Calculated properties

formula & symmetry & case & theory & theoretical minimum direct band gap [eV] \\
\hline
RaSrSTe & R3m, rhombohedral & - & PBEsol & 2.002 \\
Sc3GaN4 & Pmmm & - & revTPSS & 0.489 \\
BaLi$_{2}$SiTe$_{3}$Se & Cm, monoclinic & - & LDA & 0.707 \\
Cs2K2Cd2Te3Se & C2 & - & HSE06 & 1.496 \\
CuPt-ordered GaAlAs2 & R3m & - & GW (G0W0 from HSE06) & 2.130 \\
ordered K$_{1.5}$Rb$_{0.5}$GeAs$_{2}$ & Cm, monoclinic & -2% uniaxial deformation along [100] & HSE06 & 1.797 \\
ordered Cd$_{0.75}$Zn$_{0.25}$S & I$\bar{4}$2m, tetragonal & - & rVV10 & 1.033 \\
ZnAl$_{2}$O$_{4}$ spinel & - & -1.5% uniaxial deformation along [110] & PBEsol & 3.964 \\
Pt$_{2}$P$_{3}$N & P2$_{1}$, monoclinic & -1.5% uniaxial deformation along [010] & HSE06 & 1.354 \\
MgZnGeO$_{4}$ & Imma, orthorhombic & - & HSE06 & 4.207 \\
K2PdSe2 & Cmc21 & - & DD-RSH-CAM & 2.979 \\
ScAgS$_{2}$ (scandium silver sulfide) & P$\bar{4}$2$_{1}$m, tetragonal & - & TM & 0.805 \\